GeSn₂S₅Se in P3m1, #156; MACE-MPA-0+D3(BJ) (machine-learned potential); energy of formation: -0.44 eV/atom